Cu2 Mg1 S1 Se3 Si1 (No. 8) / r2SCAN+rVV10 / E_f -0.68 eV/atom
Al1 Cs1 O4 Ti1 (No. 44) / r2SCAN / E_f -3.08 eV/atom
Bi1 Cs1 Hg2 (No. 62) / r2SCAN / E_f -0.21 eV/atom
Sc3IrAl3Si2 (P-62m) / r2SCAN / E_f -0.93 eV/atom
Bi1 Ca1 Cr1 O5 (No. 61) / r2SCAN+U / E_f -2.17 eV/atom
B4 Co4 Mg1 Sc1 (No. 123) / r2SCAN / E_f -0.39 eV/atom
Fe1 Ga1 Mn14 (No. 65) / r2SCAN / E_f -0.01 eV/atom
Bi3 Ce1 Se6 (No. 11) / r2SCAN+rVV10 / E_f -0.88 eV/atom
Li16 Mn7 O48 Te8 W1 (No. 1) / r2SCAN+U / E_f -1.78 eV/atom
O5 Pb3 Si1 (No. 4) / r2SCAN / E_f -1.87 eV/atom
K2Ni2C12O12·2H2O (No. 14) / r2SCAN / E_f -1.02 eV/atom
Al7 La24 O48 Rh1 (No. 8) / PBEsol / E_f -3.30 eV/atom